First-principles data

Pd2B (space group Pnnm), (110) surface, 13.8 Å film / DFT-PBEsol / average DOS within approximately ±0.2 eV of the Fermi level: 0.295 states/eV per atom
Sr2CuO3 (space group Immm), Na substituting for Sr, 1 in 10 / DFT (r2SCAN) / substitution energy E_sub: 2.94 eV
Mo3W (space group Pm-3n, No. 223), neutral vacant W site (Va(W)), 32-atom cell / DFT (r2SCAN) / mean outward relaxation of the nearest neighbours around the defect: -0.040 Å / largest atomic shift in the host crystal: 0.040 Å
AlMg2S8Ti3 (space group R-3m, No. 166), neutral vacant Ti site (Va(Ti)), 28-atom cell, from the pure elements / DFT (r2SCAN) / ΔEf: 4.23 eV
FeIr2Pt (space group I-4m2, No. 119), (100) facet, 5.7 Å film / DFT (r2SCAN) (remark: doubtful: it includes the strain energy of another functional's geometry) / surface formation energy: 2.66 J m-2
Al2CoIr2NiZr2 (space group P-4m2, No. 115) / DFT (r2SCAN) / calculated band gap: 0.00 eV
CeO (space group Fm-3m), (110) surface, 12.2 Å film / WC (remark: doubtful: it includes the strain energy of another functional's geometry) / surface formation energy: 1.76 J m-2
Ruddlesden-Popper Ba2O4Sn, (100) facet, 4.2 Å film / MS1 / VBM depth below vacuum: 4.22 eV